DFT results

bare Ru(0001) versus amorphous TiO2 with 4.1 OH per nm², initial uptake of tricarbonyl(trimethylenemethane)ruthenium after the inhibitor butanal (100 Pa; a layer with a one-molecule gap in each cell wherever it stays), precursor at 10 Pa by transition-state theory on r²SCAN+rVV10 (no better than guessing on published processes) (remark: this method missed its lab check on sticking probabilities; first steps on ideal surfaces, not a film's selectivity; one patch of a glass that a learned potential made; this approach missed its lab check on selectivity; uptake on Ru(0001) is rough; uptake on TiO2 is rough) → log10 of the Ru(0001)/TiO2 uptake rate ratio at 150 °C 8.8, log10 of the Ru(0001)/TiO2 uptake rate ratio at 250 °C 7.7